DFT results

[r2SCAN+rVV10] initially clean monoclinic HfO2(-111) with 3.1 HBr per nm² adsorbed, cell area 1.31 nm² (remark: a rebuilt layer, which a real surface needn't reach): mean Bader charge (added H bonded to 1 O) = 0.61 e, mean H-O bond length (added H bonded to 1 O) = 0.972 Å
[r2SCAN+rVV10] initially bare Mo(110), after adsorbing 10.7 Cl per nm², 0.84 nm² cell: mean Bader charge (added Cl bonded to 3 Mo) = -0.54 e, mean Cl-Mo bond length (added Cl bonded to 3 Mo) = 2.483 Å
[r2SCAN+rVV10] hydroxylated MgO(111), with 13.1 bridging OH per nm², after adsorbing 1.1 HF per nm², 0.92 nm² cell (remark: a rebuilt layer, which a real surface needn't reach): mean Bader charge (added H bonded to 1 O) = 0.56 e, mean H-O bond length (added H bonded to 1 O) = 0.959 Å
[r2SCAN+rVV10] hydroxylated β-Ga2O3(010) (terminal OH: 5.8 nm⁻², bridging OH: 5.8 nm⁻²) after 2.9 OH → Br substitutions per nm², cell area 1.37 nm²: mean Bader charge (added Br bonded to 1 Ga) = -0.57 e, mean Br-Ga bond length (added Br bonded to 1 Ga) = 2.377 Å
[r2SCAN+rVV10] Ir(111) + 11.8 F/nm² (adsorbed on the bare surface), cell area 0.76 nm²: mean Bader charge (added F bonded to 1 Ir) = -0.48 e, mean F-Ir bond length (added F bonded to 1 Ir) = 1.885 Å
[r2SCAN+rVV10] initially bare Pt(111), after adsorbing 1.2 H per nm², 0.80 nm² cell (remark: r2SCAN+rVV10's magnetism here may be an artefact): mean Bader charge (added H bonded to 1 Pt) = 0.04 e, mean H-Pt bond length (added H bonded to 1 Pt) = 1.542 Å
[r2SCAN+rVV10] initially bare Ru(0001), after adsorbing 7.9 Br per nm², 0.76 nm² cell: mean Bader charge (added Br bonded to 2 Ru) = -0.36 e, mean Br-Ru bond length (added Br bonded to 2 Ru) = 2.561 Å
[r2SCAN+rVV10] H adsorbed on clean Si(111)-2×2 (adatom and rest-atom structure), 15.6 atoms/nm², cell area 1.53 nm² (remark: a rebuilt layer, which a real surface needn't reach): mean Bader charge (added H bonded to 1 Si) = -0.67 e, mean H-Si bond length (added H bonded to 1 Si) = 1.488 Å
[r2SCAN+rVV10] initially bare (10-10) surface of wurtzite ZnO, with 4.5 nm⁻² O each replaced by 2 Br, cell area 1.34 nm² (remark: a rebuilt layer, which a real surface needn't reach): mean Bader charge (added Br bonded to 2 Zn) = -0.53 e, mean Br-Zn bond length (added Br bonded to 2 Zn) = 2.430 Å
[r2SCAN+rVV10] originally adsorbate-free (101) facet of anatase TiO2 after an uptake of 2.6 HCl per nm², cell area 1.16 nm²: mean Bader charge (added Cl bonded to 1 Ti) = -0.59 e, mean Cl-Ti bond length (added Cl bonded to 1 Ti) = 2.286 Å
[r2SCAN+rVV10] initially clean monoclinic ZrO2(-111) with 10.5 HBr per nm² adsorbed, cell area 1.33 nm² (remark: a rebuilt layer, which a real surface needn't reach): mean Bader charge (added H bonded to 1 O) = 0.62 e, mean H-O bond length (added H bonded to 1 O) = 0.978 Å
[r2SCAN+rVV10] hydroxylated rutile SnO2(110), with 4.7 terminal OH and 4.7 bridging OH per nm², after replacing 2.3 OH per nm² by F, 1.29 nm² cell (remark: sensitive to the slab's thickness): mean Bader charge (added F bonded to 1 Sn) = -0.75 e, mean F-Sn bond length (added F bonded to 1 Sn) = 1.965 Å
[r2SCAN+rVV10] amorphous InGaZnO4 with 7.7 oxygen atoms per nm² of its clean surface exchanged for fluorine at 2 F per O, cell area 1.16 nm² (remark: a rebuilt layer, which a real surface needn't reach; one patch of a glass that a learned potential made): mean Bader charge (added F bonded to 1 Ga and 1 Zn) = -0.75 e, mean F-Zn bond length (added F bonded to 1 Ga and 1 Zn) = 2.028 Å, mean F-Ga bond length (added F bonded to 1 Ga and 1 Zn) = 1.849 Å
[r2SCAN+rVV10] Cu(100) + 11.8 H/nm² (adsorbed on the bare surface), cell area 1.01 nm²: mean Bader charge (added H bonded to 3 Cu) = -0.32 e, mean H-Cu bond length (added H bonded to 3 Cu) = 1.739 Å
[r2SCAN+rVV10] rearranged form of bare β-Si3N4(0001), after replacing 2 N by 3 O at 1.3 places per nm², cell area 1.50 nm² (remark: a rebuilt layer, which a real surface needn't reach): mean Bader charge (added O bonded to 2 Si) = -1.67 e, mean O-Si bond length (added O bonded to 2 Si) = 1.630 Å
[r2SCAN+rVV10] formerly bare TiN(100) after exchanging 8.4 N per nm² for F at 3 F per N, cell area 0.71 nm² (remark: a rebuilt layer, which a real surface needn't reach): mean Bader charge (added F bonded to 3 Ti) = -0.78 e, mean F-Ti bond length (added F bonded to 3 Ti) = 2.126 Å
[r2SCAN+rVV10] Al(110) + 8.9 O/nm² (adsorbed on the bare surface), cell area 0.90 nm² (remark: a rebuilt layer, which a real surface needn't reach): mean Bader charge (added O bonded to 3 Al, with at least one of those over 0.6 Å above it) = -1.77 e, mean O-Al bond length (added O bonded to 3 Al, with at least one of those over 0.6 Å above it) = 1.816 Å
[r2SCAN+rVV10] AlN(10-10), with one F on each top Al and one H on each top N, after replacing 3.2 N per nm² by 3 F each, 0.93 nm² cell (remark: a rebuilt layer, which a real surface needn't reach): mean Bader charge (added F bonded to 2 Al) = -0.92 e, mean F-Al bond length (added F bonded to 2 Al) = 1.815 Å
[r2SCAN+rVV10] clean p(2×2)-reconstructed Ge(100) surface with asymmetric (buckled) dimers after uptake of 6.3 HCl/nm², cell area 1.28 nm² (remark: a rebuilt layer, which a real surface needn't reach): mean Bader charge (added Cl bonded to 1 Ge) = -0.54 e, mean Cl-Ge bond length (added Cl bonded to 1 Ge) = 2.169 Å
[r2SCAN+rVV10] initially clean α-Al2O3(0001) surface after adsorption of 15.3 HF molecules per nm², cell area 1.37 nm² (remark: a rebuilt layer, which a real surface needn't reach): mean Bader charge (added H bonded to 1 O) = 0.64 e, mean H-O bond length (added H bonded to 1 O) = 0.978 Å
[r2SCAN+rVV10] Cl-modified α-quartz SiO2(0001) with Cl in place of 9.7 OH per nm², on a surface of 9.7 geminal silanols per nm², cell area 1.44 nm² (remark: a rebuilt layer, which a real surface needn't reach): mean Bader charge (added Cl bonded to 1 Si) = -0.77 e, mean Cl-Si bond length (added Cl bonded to 1 Si) = 2.013 Å
[r2SCAN+rVV10] formerly bare RuO2(110) after exchanging 0.9 O per nm² for Cl at 2 Cl per O, cell area 1.18 nm²: mean Bader charge (added Cl bonded to 2 Ru) = -0.46 e, mean Cl-Ru bond length (added Cl bonded to 2 Ru) = 2.391 Å
[r2SCAN+rVV10] initially bare bixbyite In2O3(111), after adsorbing 0.6 HCl per nm², 1.78 nm² cell: mean Bader charge (added H bonded to 1 O) = 0.59 e, mean H-O bond length (added H bonded to 1 O) = 0.964 Å
[r2SCAN+rVV10] single-layer MoS2 after substitution of 1.4 S/nm² by Cl, cell area 1.40 nm²: mean Bader charge (added Cl bonded to 3 Mo) = -0.55 e, mean Cl-Mo bond length (added Cl bonded to 3 Mo) = 2.568 Å
[r2SCAN+rVV10] NiAl (110) surface, bare before adsorption, with 4.3 × 10¹⁴ F atoms/cm² adsorbed, cell area 0.92 nm² (remark: a rebuilt layer, which a real surface needn't reach): mean Bader charge (added F bonded to 2 Al) = -0.95 e, mean F-Al bond length (added F bonded to 2 Al) = 1.828 Å
[r2SCAN+rVV10] initially bare cubic TaN(100), after replacing 1.3 N per nm² by O, 0.77 nm² cell (remark: a rebuilt layer, which a real surface needn't reach; r2SCAN+rVV10's magnetism here may be an artefact; the starting surface has a lower form): mean Bader charge (added O bonded to 1 Ta) = -0.99 e, mean O-Ta bond length (added O bonded to 1 Ta) = 1.722 Å